DFT results

AlNbO4 in C2/m | DFT-r2SCAN | mean net atomic charge of Al from Bader analysis: 2.60 e | mean net atomic charge of Nb from Bader analysis: 2.86 e | mean net atomic charge of O from Bader analysis: -1.37 e
ZrGeAs in P4/nmm | DFT-r2SCAN | mean net atomic charge of Zr from Bader analysis: 1.64 e | mean net atomic charge of Ge from Bader analysis: -0.56 e | mean net atomic charge of As from Bader analysis: -1.08 e
tetragonal V₃NbO₁₀ in P4̄m2 | r2SCAN+rVV10 | mean net atomic charge of Nb from Bader analysis: 2.77 e | mean net atomic charge of V from Bader analysis: 2.34 e | mean net atomic charge of O from Bader analysis: -0.98 e
orthorhombic HfNiTe₂ in Cmce | r2SCAN+rVV10 | mean net atomic charge of Ni from Bader analysis: -0.36 e | mean net atomic charge of Hf from Bader analysis: 1.62 e | mean net atomic charge of Te from Bader analysis: -0.63 e
monoclinic Sn₃In₂F₈ in C2/c | r2SCAN+rVV10 | mean net atomic charge of In from Bader analysis: 0.91 e | mean net atomic charge of Sn from Bader analysis: 1.54 e | mean net atomic charge of F from Bader analysis: -0.80 e
trigonal terbium oxysulfide in P3̄m1 | DFT-r2SCAN | mean net atomic charge of Tb from Bader analysis: 2.11 e | mean net atomic charge of O from Bader analysis: -1.41 e | mean net atomic charge of S from Bader analysis: -1.40 e
tetragonal In₂CuBaGe in I4mm | DFT-r2SCAN | mean net atomic charge of Ba from Bader analysis: 1.23 e | mean net atomic charge of Cu from Bader analysis: -0.41 e | mean net atomic charge of In from Bader analysis: 0.03 e | mean net atomic charge of Ge from Bader analysis: -0.87 e
C22H20CoN6O10 in P-1 | r2SCAN+rVV10 | mean net atomic charge of Co from Bader analysis: 1.42 e | mean net atomic charge of C from Bader analysis: 0.59 e | mean net atomic charge of O from Bader analysis: -1.25 e | mean net atomic charge of N from Bader analysis: -1.33 e | mean net atomic charge of H from Bader analysis: 0.30 e
tetragonal ZnIr₂Zr in P4/mmm | DFT-r2SCAN | mean net atomic charge of Zr from Bader analysis: 1.81 e | mean net atomic charge of Ir from Bader analysis: -1.15 e | mean net atomic charge of Zn from Bader analysis: 0.50 e
tetragonal ordered Ba₀.₀₅Sr₀.₇₅Ca₀.₂ in P4/mmm | DFT-r2SCAN | mean net atomic charge of Ba from Bader analysis: 0.43 e | mean net atomic charge of Sr from Bader analysis: 0.32 e | mean net atomic charge of Ca from Bader analysis: -1.30 e
monoclinic Y₂TlLiCl₈ in P2/m | r2SCAN+rVV10 | mean net atomic charge of Li from Bader analysis: 0.93 e | mean net atomic charge of Tl from Bader analysis: 0.75 e | mean net atomic charge of Y from Bader analysis: 2.19 e | mean net atomic charge of Cl from Bader analysis: -0.76 e
InBi3 in C222 | r2SCAN+rVV10 | mean net atomic charge of In from Bader analysis: 0.19 e | mean net atomic charge of Bi from Bader analysis: -0.06 e
monoclinic Zn₂RuMg₈ in C2/m | DFT-r2SCAN | mean net atomic charge of Mg from Bader analysis: 1.40 e | mean net atomic charge of Ru from Bader analysis: -5.58 e | mean net atomic charge of Zn from Bader analysis: -2.79 e
rhombohedral Pd₇Ba₃B₂ in R3̄m | DFT-r2SCAN | mean net atomic charge of Ba from Bader analysis: 1.18 e | mean net atomic charge of Pd from Bader analysis: -0.52 e | mean net atomic charge of B from Bader analysis: 0.05 e
orthorhombic Al₄CuRhSc₂ in Amm2 | DFT-r2SCAN | mean net atomic charge of Sc from Bader analysis: 1.54 e | mean net atomic charge of Rh from Bader analysis: -3.86 e | mean net atomic charge of Cu from Bader analysis: -2.70 e | mean net atomic charge of Al from Bader analysis: 0.87 e
triclinic C₈H₁₀O₄ in P1̄ | r2SCAN+rVV10 | mean net atomic charge of C from Bader analysis: 0.49 e | mean net atomic charge of H from Bader analysis: 0.08 e | mean net atomic charge of O from Bader analysis: -1.19 e
orthorhombic Pt₂IrFe in Cmmm | DFT-r2SCAN | mean net atomic charge of Fe from Bader analysis: 0.89 e | mean net atomic charge of Ir from Bader analysis: -0.10 e | mean net atomic charge of Pt from Bader analysis: -0.40 e
orthorhombic PtRh₅Hf₂ in Pbam | DFT-r2SCAN | mean net atomic charge of Hf from Bader analysis: 1.82 e | mean net atomic charge of Rh from Bader analysis: -0.55 e | mean net atomic charge of Pt from Bader analysis: -0.91 e
Cd3PtO2(BO3)2 in C2/m | DFT-r2SCAN | mean net atomic charge of Cd from Bader analysis: 1.39 e | mean net atomic charge of Pt from Bader analysis: 1.59 e | mean net atomic charge of B from Bader analysis: 2.41 e | mean net atomic charge of O from Bader analysis: -1.32 e
monoclinic SnRaS₂ in P2₁/c | r2SCAN+rVV10 | mean net atomic charge of Ra from Bader analysis: 1.52 e | mean net atomic charge of Sn from Bader analysis: 0.89 e | mean net atomic charge of S from Bader analysis: -1.21 e
monoclinic In₆Pt₃Sr in P2₁/m | DFT-r2SCAN | mean net atomic charge of Sr from Bader analysis: 1.40 e | mean net atomic charge of Pt from Bader analysis: -1.36 e | mean net atomic charge of In from Bader analysis: 0.45 e
monoclinic GeNb₂Se₆ in C2/m | r2SCAN+rVV10 | mean net atomic charge of Ge from Bader analysis: 0.53 e | mean net atomic charge of Nb from Bader analysis: 1.66 e | mean net atomic charge of Se from Bader analysis: -0.64 e
monoclinic TlAgS₂O₈ in C2/m | DFT-r2SCAN | mean net atomic charge of Tl from Bader analysis: 1.85 e | mean net atomic charge of Ag from Bader analysis: 0.83 e | mean net atomic charge of S from Bader analysis: 4.05 e | mean net atomic charge of O from Bader analysis: -1.35 e
orthorhombic Zn₁₀LaCa in Pmmm | DFT-r2SCAN | mean net atomic charge of Ca from Bader analysis: 1.37 e | mean net atomic charge of La from Bader analysis: 1.40 e | mean net atomic charge of Zn from Bader analysis: -0.28 e